Task: estimate the HSE06 result for ZrMo4 (I4/m).
Answer: electronic density of states near the Fermi level (within about 0.2 eV) 0.446 states/eV per atom

Task: estimate the mBEEF result for the (11$\bar{2}$0) surface plane of Y$_{2}$SiSe (R$\bar{3}$m) (10.1-Å-thick slab) (remark: doubtful: it includes the strain energy of another functional's geometry).
Answer: E$_{surf}$ 1.30 J/m2

Task: estimate the HSE06 result for potassium copper silver antimonide (K$_{4}$CuAgSb$_{2}$) (C2/m).
Answer: incompressibility 18 GPa

Task: estimate the r2SCAN result for a neutral Va$_{\mathrm{K}}$ center (site 1 of 2) in KFeSSe (P2) (48-site supercell, all Δμ = 0 relative to the elemental phases).
Answer: defect formation enthalpy ΔH$_{f}$ 3.34 eV

Q: What does HSE06 give for ordered Hf$_{0.25}$Zr$_{0.75}$IrSb (P$\bar{4}$2m)?
A: The computed band gap is 0.00 eV.

Q: What does HLE17 give for the (100) surface plane of intermetallic Hf$_{2}$Sn (I4/mcm) (13.6-Å-thick slab) (remark: doubtful)?
A: The electronic density of states near the Fermi level (within about 0.2 eV) is 0.693 states/eV per atom.

Task: estimate the PBEsol+DMFT result for a Co$_{\mathrm{Ni}}$ center in intermetallic NiAl$_{7}$ (Fm$\bar{3}$m) (on 1 of 4 sublattice sites).
Answer: largest screened d-shell local moment in the paramagnetic phase 0.177 μB and maximum equal-time d-shell moment 1.399 μB

Q: What does r2SCAN give for a (001) film of Ti3In (about 10 Å thick ({10-10} on the underlying hexagonal axes), with Tl for the outermost In)?
A: The electronic density of states near the Fermi level (within about 0.2 eV) is 0.978 states/eV per atom.

Q: What does r2SCAN+SOC give for the (100) surface plane of β-MoGe$_{2}$ (I4/mmm) (4.9-Å-thick slab)?
A: The electron work function is 4.79 eV.

Task: estimate the r2SCAN result for a (100) surface slab of intermetallic W$_{3}$Al$_{8}$ (~13 Å thick ({320} of the parent tetragonal lattice), outermost Al replaced by Ti).
Answer: electronic density of states near the Fermi level (within about 0.2 eV) 0.332 states/eV per atom

Task: estimate the r2SCAN+D3(BJ) result for ordered TiIrSi$_{0.25}$Ge$_{0.75}$ (Pm) (remark: doubtful: it includes the strain energy of another functional's geometry).
Answer: formation enthalpy -0.88 eV atom⁻¹

Q: What does r2SCAN+D3(BJ) give for intermetallic ScZr$_{3}$Zn$_{8}$ (P3m1)?
A: The electronic density of states near the Fermi level (within about 0.4 eV) is 0.852 states/eV per atom.

Task: estimate the optPBE-vdW result for Cd substituting for Zr in ZrNi2Si2 (I4/mmm) (1 in 5).
Answer: electronic density of states near the Fermi level (within about 0.4 eV) 0.561 states/eV per atom

Q: What does r2SCAN give for Cu substituting for Li in LiEuH3 (Pm-3m) (1 in 7)?
A: The electronic density of states near the Fermi level (within about 0.4 eV) is 0.675 states/eV per atom, the spin polarisation in the vicinity of the Fermi level is 99.97 %, the total spin magnetic moment of the cell is 49 μB and the maximum spin magnetic moment on a single atom is 6.835 μB.

Q: What does optPBE-vdW give for intermetallic Sc$_{2}$PtSn (P4/mmm)?
A: The computed band gap is 0.00 eV.

Task: estimate the r2SCAN result for lutetium palladium platinum silicide (Lu$_{4}$PdPt$_{3}$Si$_{4}$) (C2).
Answer: electronic density of states near the Fermi level (within about 0.4 eV) 0.511 states/eV per atom and mixing energy relative to LuPtSi and LuPdSi in the I41md structure -0.304 meV atom⁻¹

Q: What does optB86b-vdW give for ordered Cs$_{0.75}$Rb$_{0.25}$BrF (Amm2) (remark: doubtful: it includes the strain energy of another functional's geometry)?
A: The mixing energy relative to RbBrF and CsBrF in the I4/mmm structure is 5.421 meV atom⁻¹.

Task: estimate the r2SCAN result for hafnium nickel arsenide (Hf$_{2}$NiAs) (P2$_{1}$/m).
Answer: electronic density of states near the Fermi level (within about 0.4 eV) 0.587 states/eV per atom

Task: estimate the r2SCAN result for MgBeZn2O4 (I-42m).
Answer: V/N 10.4 Å³/atom

Q: What does PBEsol give for a neutral He$_{\mathrm{i}}$ center in scandium nickel fluoride (ScNiF$_{5}$) (C2/c) (28-site supercell) (remark: not the ground state)?
A: The total spin magnetic moment of the cell is 8 μB and the maximum spin magnetic moment on a single atom is 1.687 μB.

Task: estimate the optPBE-vdW result for the (10$\bar{1}$0) surface plane of intermetallic Co$_{2}$Ni$_{2}$Cu (P$\bar{3}$m1) (8.5-Å-thick slab).
Answer: electronic density of states near the Fermi level (within about 0.2 eV) 1.094 states/eV per atom, spin polarisation in the vicinity of the Fermi level -68.26 % and maximum spin magnetic moment on a single atom 1.869 μB

Q: What does r2SCAN give for copper platinum antimonide (CuPtSb) (F$\bar{4}$3m)?
A: The V/N is 18.9 Å³/atom.

Task: estimate the MS-B86bl result for palladium nickel boride (PdNi$_{3}$B$_{2}$) (Fmm2).
Answer: electronic density of states near the Fermi level (within about 0.4 eV) 0.590 states/eV per atom

Task: estimate the PBEsol result for Zn5S2SeTe2 (I-4m2).
Answer: Debye temperature (elastic) 270.9 K

Q: What does HSE06+D3(BJ) give for a neutral Va$_{\mathrm{Mo}}$ center (next to 6 S) in TiMo$_{3}$S$_{6}$Se$_{2}$ (Pmm2) (24-site supercell, all Δμ = 0 relative to the elemental phases) (remark: doubtful: it includes the strain energy of another functional's geometry)?
A: The defect formation enthalpy ΔH$_{f}$ is 4.78 eV.

Q: What does GLLB-SC give for SrBe$_{2}$PAs (I4mm)?
A: The average electron effective mass is 0.29 m0.

Task: estimate the r2SCAN result for Hg substituting for Au in PdAu (R-3m) (1 in 16) (remark: doubtful).
Answer: substitution energy -0.21 eV

Q: What does LDA give for the (100) surface plane of CaCo$_{2}$BP (I4mm) (5.4-Å-thick slab)?
A: The electronic density of states near the Fermi level (within about 0.2 eV) is 0.598 states/eV per atom.

Q: What does HSE06 give for intermetallic CoNiCu$_{3}$ (Cm)?
A: The total magnetic moment per atom is 0.58 μB/atom.

Task: estimate the PET-MAD-S 1.6 (machine-learned potential) result for a neutral Va$_{\mathrm{Nb}}$ center (site 3 of 3) in tantalum niobium carbide (TaNb$_{5}$C$_{3}$) (R3) (36-site supercell, all Δμ = 0 relative to the elemental phases).
Answer: defect formation enthalpy ΔH$_{f}$ 4.37 eV

Q: What does PBEsol give for intermetallic Ag$_{5}$RhCo$_{6}$Al$_{4}$ (Fmm2) (remark: doubtful: the cell and its end members may not have kept one structure)?
A: The mixing energy relative to Rh$_{3}$Co$_{3}$Al$_{2}$ and Ag$_{3}$Co$_{3}$Al$_{2}$ in the Pm structure is 17.38 meV atom⁻¹.

Task: estimate the PBEsol result for Mg4ZnCd5Se8Te2 (Cm).
Answer: hole effective mass m$_{h}$* harmonically averaged over directions 0.410 m0 and mixing energy relative to Mg$_{2}$Zn$_{3}$Se$_{4}$Te and Mg$_{2}$Cd$_{3}$Se$_{4}$Te in the R3m structure 2.149 meV atom⁻¹